Computed values

compound & method & adatom–Mo bond length (shortest) at the most stable site [Å] & adatom z coordinate at its ground-state site, with the clean surface's topmost atom at z = 0 [Å] & atoms-in-molecules (AIM) charge at the lowest-energy site [e] & size of the adatom's Hirshfeld spin moment at its lowest-energy binding site [μ_B] \\
\hline
single Ti atom adsorbed on the Mo(110) surface at a biaxial tensile strain of 3% & r2SCAN+rVV10 & 2.52 & 1.92 & 0.72 & 1.16 \\